DFT results

Cd₃AsCl₃ (Pm, #6) | revTPSS | hole conductivity effective mass (directional harmonic mean): 0.277 m_0